Computed values

compound & space group & method & result \\
\hline
Ca$_2$ScRh$_5$B$_2$ (calcium scandium rhodium boride) & P4/mbm, #127 & DFT (r2SCAN) & first-neighbor distance r(Rh–B) 2.19 Å; first-neighbor distance r(Sc–Rh) 2.78 Å; first-neighbor distance r(Ca–B) 2.80 Å \\
Pb$_3$Pt$_2$PdEu$_2$La & Amm2, #38 & DFT (r2SCAN) & first-neighbor distance r(Pd–Pb) 2.88 Å; first-neighbor distance r(Pt–Pb) 2.97 Å; first-neighbor distance r(La–Pt) 3.07 Å; first-neighbor distance r(Eu–Pt) 3.16 Å \\
MgZn$_4$Ga$_4$ intermetallic & I4/mmm, #139 & DFT (r2SCAN) & minimum Zn–Zn interatomic distance 2.69 Å; minimum Ga–Ga interatomic distance 2.73 Å; first-neighbor distance r(Mg–Ga) 2.89 Å \\
K$_3$Ti$_2$NbO$_8$ (potassium titanium niobium oxide) & P$\bar{3}$m1, #164 & DFT (r2SCAN) & first-neighbor distance r(Ti–O) 1.69 Å; first-neighbor distance r(Nb–O) 1.99 Å; first-neighbor distance r(K–O) 2.52 Å \\
Hf$_2$ZrCo intermetallic & Cmcm, #63 & DFT (r2SCAN) & first-neighbor distance r(Hf–Co) 2.56 Å; first-neighbor distance r(Zr–Co) 2.66 Å \\
Tm$_2$S$_3$ (thulium(III) sulfide) & P2$_1$/m, #11 & DFT (r2SCAN) & first-neighbor distance r(Tm–S) 2.62 Å \\
RbSiS$_3$ & P$\bar{1}$, #2 & r²SCAN+rVV10 & first-neighbor distance r(Si–S) 2.14 Å; minimum S–S interatomic distance 2.14 Å; first-neighbor distance r(Rb–S) 3.35 Å \\
NaTlPdF$_6$ (sodium thallium palladium fluoride) & P4$_2$nm, #102 & DFT (r2SCAN) & first-neighbor distance r(Pd–F) 2.16 Å; first-neighbor distance r(Tl–F) 2.18 Å; first-neighbor distance r(Na–F) 2.24 Å \\
Sc2Ir2Ga & Immm & DFT (r2SCAN) & first-neighbor distance r(Ir–Ga) 2.52 Å; first-neighbor distance r(Sc–Ir) 2.76 Å \\
K$_4$NaNp$_3$O$_{12}$ (potassium sodium neptunium oxide) & I4/mmm, #139 & r²SCAN+U & first-neighbor distance r(Np–O) 1.87 Å; first-neighbor distance r(Na–O) 2.41 Å; first-neighbor distance r(K–O) 3.03 Å \\
SnY$_6$Ge$_2$Se$_3$ & C2/m, #12 & r²SCAN+rVV10 & first-neighbor distance r(Y–Ge) 2.87 Å; first-neighbor distance r(Y–Se) 2.91 Å; first-neighbor distance r(Y–Sn) 2.98 Å \\
LaCu$_2$Sn$_2$ intermetallic & C2/m, #12 & DFT (r2SCAN) & first-neighbor distance r(Cu–Sn) 2.58 Å; first-neighbor distance r(La–Cu) 3.19 Å \\
YMg$_{11}$Ag intermetallic & C2/m, #12 & DFT (r2SCAN) & first-neighbor distance r(Mg–Ag) 2.86 Å; minimum Mg–Mg interatomic distance 2.87 Å; first-neighbor distance r(Y–Mg) 3.54 Å \\
In$_3$RhSc$_2$YGe$_2$ & Amm2, #38 & DFT (r2SCAN) & first-neighbor distance r(In–Ge) 2.69 Å; first-neighbor distance r(Rh–In) 2.70 Å; first-neighbor distance r(Sc–Rh) 2.85 Å; first-neighbor distance r(Y–Rh) 2.97 Å \\
CrMn$_2$As$_4$ (chromium manganese arsenide) & C2/m, #12 & DFT (r2SCAN) & first-neighbor distance r(Mn–As) 2.45 Å; first-neighbor distance r(Cr–As) 2.50 Å \\
SrCaZn$_2$ intermetallic & R3m, #160 & DFT (r2SCAN) & minimum Zn–Zn interatomic distance 2.56 Å; first-neighbor distance r(Ca–Zn) 3.12 Å; first-neighbor distance r(Sr–Zn) 3.32 Å \\